DFT results

With r2SCAN, we obtain for In diffusion along the coincidence interface of Cu(111) with N-terminated WC-type TaN(0001) (surface cell ratio 4:3, misorientation 30°, ε1 = -0.6% and ε2 = -0.6% in TaN) (remark: this method missed its lab check; an idealized interface) a diffusion barrier of the In_CuV_Cu pair along [$\bar{1}$01] of 0.75 eV and a diffusion barrier of the In_CuV_Cu pair along [1$\bar{2}$1] of 0.75 eV.